Simulation summary

CdI2-type CaI₂ (P3̄m1) by r2SCAN+D3(BJ)-ATM => hole effective mass (harmonic mean over directions) 0.783 mₑ
In₄AlPAs₄ (Cm), neutral As vacancy defect (Vac_As) (site 4 of 4), 30-atom cell, from the pure elements by r2SCAN (remark: doubtful) => formation enthalpy 3.10 eV
Hf₂Ni₂Ga(101) surface (P4/mbm), 11.8 Å film by PBEsol => vacuum work function 3.67 eV
Li₂MnTeO₆ (C2), neutral O vacancy defect (Vac_O) (site 2 of 3), 30-atom cell by r2SCAN => calculated largest gap near EF 1.248 eV, calculated highest occupied to lowest unoccupied eigenvalue gap 1.248 eV
Y₈FeSb₃Te₃Se (R3̄m) by SG4 (remark: doubtful: it includes the strain energy of another functional's geometry) => E_mix (ref. Y₈FeSb₃Te₄ and Y₈FeSb₃Se₄, both R3̄m) 42.30 meV/atom
IrAsTe(100) surface (Pmn2₁), 5.9 Å film by HSE06 => calculated energy gap 0.16 eV
Mn2Fe3PtNi2 (Pm) by PBEsol (remark: doubtful) => DOS within ~0.4 eV of EF 1.135 states/eV per atom, spin polarization around the Fermi energy -13.65 %
BeZn₂Te₂Se (Cm) by PBE0+SOC => average volume per atom 24.8 A^3/atom